1. C12H14ClN3 in P-1: HSE06 theoretical VBM–CBM gap 2.46 eV